Task: estimate the ωB97M-V/SMD//B3LYP-D4 result for the SiF3-NHSi(OH)3 + HF reaction in water (Si–N bond breaking, silicon nitride cluster model) (1 M etchant, 3 more waters treated explicitly, associative channel) (remark: this method missed its lab check).
Answer: relative Gibbs energy of intermediate 3 (adduct, 25 °C, separated reactants = 0) -53.3 kJ/mol, free energy of the Si–N bond-breaking transition state TS4 relative to the isolated reactants at 25 °C -17.7 kJ/mol and G(product complex) − G(separated reactants) at 25 °C -69.3 kJ/mol